Task: estimate the r²SCAN result for NbPd3Zn2 (P4/mmm).
Answer: theoretical E_gap 0.0 eV

Task: estimate the MS0 result for Be2Pr2GeO7 (P-421m) (remark: not the ground state).
Answer: maximum site-projected spin moment 1.885 μ_B

Q: What does LDA give for an Al-for-Si substitution (6-fold site) in Ni3Si4 (R-3m) (1-in-16 replacement)?
A: The density of states within about 0.4 eV of the Fermi energy is 0.321 states/eV per atom.

Task: estimate the PBEsol result for the K5AuI4 (001) surface (I4/mmm) (slab thickness = 17.3 Å).
Answer: ionization energy 5.3 eV

Task: estimate the HSE06 result for the Cd5OS4 (100) surface (I-4m2) (slab thickness = 4.1 Å) (remark: doubtful: the cells may differ in a second way, such as a distortion that only some of them made, so their differences needn't come from the stated change).
Answer: ionization energy 6.2 eV

Q: What does r²SCAN give for the neutral Cu vacancy in Hf2AgCu (P4mm) (supercell size: 32 atoms)?
A: The average outward breathing displacement of the defect's nearest neighbours is -0.009 Å and the largest displacement of a host atom is 0.065 Å.

Task: estimate the r²SCAN result for Na4LiSbO5 (Cm) (remark: doubtful).
Answer: harmonic mean of the directional hole effective masses 6.466 m_0

Task: estimate the r²SCAN result for a (110)-cut slab of Zr3Te (about 10 Å thick, with selenium in place of the outermost tellurium).
Answer: density of states within about 0.2 eV of the Fermi energy 1.035 states/eV per atom

Q: What does LDA give for Mg2Cd2ZnS3Se2 (Cm) (remark: doubtful: it includes the strain energy of another functional's geometry)?
A: The E_mix (ref. Cd4ZnS3Se2 and Mg4ZnS3Se2, both Cm) is 1.984 meV atom⁻¹.

Task: estimate the HSE06+D3(BJ) result for the neutral Se vacancy (site 5 of 5) in TaSn4Se10 (P-3m1) (supercell size: 45 atoms) (remark: doubtful: the cells may differ in a second way, such as a distortion that only some of them made, so their differences needn't come from the stated change).
Answer: density of states within about 0.4 eV of the Fermi energy 0.086 states/eV per atom

Q: What does r²SCAN give for the LiTiSi2O6 (001) surface (C2/c) (slab thickness = 7.4 Å)?
A: The ionization energy is 4.7 eV.

Q: What does PBEsol+DMFT give for the neutral Ni vacancy in Ir3NiB3 (R-3) (supercell size: 28 atoms)?
A: The largest paramagnetic-state d-shell local moment at long times is 0.079 μ_B and the largest instantaneous d-shell magnetic moment is 1.052 μ_B.

Task: estimate the HSE06 result for the Ru5Pt4 (001) surface (I4/mmm) (slab thickness = 3.8 Å).
Answer: work function Φ 5.4 eV

Task: estimate the MACE-MPA-0 (machine-learned potential) result for the neutral Pb vacancy (site 1 of 4) in Pb7SnS8 (P4/mmm) (32-atom supercell, elemental reference states).
Answer: ΔEf 1.7 eV

Q: What does HSE06 give for Mg3Rh2NiIn3 (P-62m)?
A: The density of states within about 0.4 eV of the Fermi energy is 0.343 states/eV per atom.

Task: estimate the vdW-DF result for a Co-for-Cu substitution in BaCu2O2 (I41/amd) (1-in-12 replacement).
Answer: net μ_spin per cell 2 μ_B and maximum site-projected spin moment 1.814 μ_B

Q: What does r²SCAN give for the Co3Ga (100) surface (I4/mmm) (slab thickness = 3.6 Å)?
A: The net magnetization is 1.3 Bohr magnetons per atom.

Q: What does PBEsol give for neutral antisite Al on the Fe sublattice in FeGaAl (I4mm) (27-atom supercell, elemental reference states) (remark: doubtful)?
A: The ΔEf is 1.7 eV.

Q: What does PBEsol give for Hf3RhCo2Al3 (P-62m)?
A: The elastic modulus C33 is 192.2 GPa, the elastic modulus C44 is 98.32 GPa, the Poisson's ratio νH in the Hill approximation is 0.325, the polycrystalline longitudinal sound velocity is 5.019 km s⁻¹, the transverse acoustic velocity vT in polycrystalline form is 2.555 km s⁻¹ and the ΘD (elastic) is 341.6 K.

Task: estimate the HSE06 result for Cu3AgGe2S6 (P1).
Answer: enthalpy of formation -0.4 eV/atom

Task: estimate the r2SCAN+rVV10 result for a Pd-for-Ir substitution (site 2 of 3) in Sc3Ir2Ni (P-3m1) (1-in-12 replacement).
Answer: density of states within about 0.4 eV of the Fermi energy 0.483 states/eV per atom

Task: estimate the r²SCAN result for Ba2Pt2Al (R-3m) (remark: doubtful: it includes the strain energy of another functional's geometry).
Answer: enthalpy of formation -0.8 eV/atom

Q: What does r²SCAN give for Sr2MnS2F2 (P-4m2)?
A: The maximum site-projected spin moment is 4.132 μ_B.

Q: What does rVV10 give for NbMo3S4Se4 (Cm)?
A: The theoretical E_gap is 0.0 eV.

Q: What does PET-OMat-S (machine-learned potential) give for SrZnGa2Sn (Imm2)?
A: The volume is 24 Å^3/atom.

Task: estimate the N12 result for the HfZrSn (100) surface (P4/nmm) (slab thickness = 8.2 Å).
Answer: work function Φ 3.6 eV

Task: estimate the PBEsol result for S substituting for P (site 1 of 8) in In3Al5P8 (R3m) (1 in 24).
Answer: substitution energy 0.1 eV

Task: estimate the HSE06 result for the (010) surface of ZnInGeAs3 (Cm) (8.2 Å film).
Answer: EA 4.2 eV

Task: estimate the PBEsol result for the neutral Ca vacancy (next to 4 Ca and 12 Pt) in Ca3LaPt8 (P3m1) (supercell size: 36 atoms).
Answer: density of states within about 0.4 eV of the Fermi energy 0.584 states/eV per atom

Q: What does r²SCAN give for the ordered Rb2Se0.5Te0.5 (11-20) surface (R-3m) (slab thickness = 11.6 Å)?
A: The EA is 1.5 eV.

Q: What does PBEsol give for the ZrNi4P2 (001) surface (P42/mnm) (slab thickness = 3.5 Å)?
A: The theoretical E_gap is 0.0 eV.

Task: estimate the LDA result for a Sn-for-Ti substitution in Ti2GaN MAX phase (1-in-16 replacement).
Answer: density of states within about 0.4 eV of the Fermi energy 0.447 states/eV per atom